We ran r2SCAN+rVV10 on a Pbcn ZrO2 (011) slab in vacuum (12 cation layers) (indexing cell: 5.0 × 5.6 × 5.2 Å, adsorbates: none) (remark: not checked against measurements; the Pbcn crystal isn't quite a minimum; the film left that phase as it relaxed, and what it became depends on the search) and found that its mean cation Bader charge QB in cation layer 1 from the surface, averaged over the upper and lower faces is 2.57 e, its mean cation Bader charge QB in cation layer 2 from the surface, averaged over the upper and lower faces is 2.66 e, its mean cation Bader charge QB in cation layer 3 from the surface, averaged over the upper and lower faces is 2.67 e, its mean cation Bader charge QB in cation layer 4 from the surface, averaged over the upper and lower faces is 2.68 e, its mean cation Bader charge QB in cation layer 5 from the surface, averaged over the upper and lower faces is 2.68 e and its mean cation Bader charge QB in cation layer 6 from the surface, averaged over the upper and lower faces is 2.68 e.

When a free-standing (111) film of 5 cation layers cut from monoclinic (P21/c) Hf0.5Zr0.5O2 (Hf and Zr in alternate planes, with 1 × (3 O replaced by 2 N) on each face per 49 Å² cell) is calculated with r2SCAN+rVV10 (remark: not checked against measurements), the average cation Bader charge in cation layer 1 (counted from the surface with the higher vacuum level) is 2.54 e, the average cation Bader charge in cation layer 2 (counted from the surface with the higher vacuum level) is 2.62 e, the average cation Bader charge in cation layer 3 (counted from the surface with the higher vacuum level) is 2.66 e, the average cation Bader charge in cation layer 4 (counted from the surface with the higher vacuum level) is 2.64 e and the average cation Bader charge in cation layer 5 (counted from the surface with the higher vacuum level) is 2.53 e.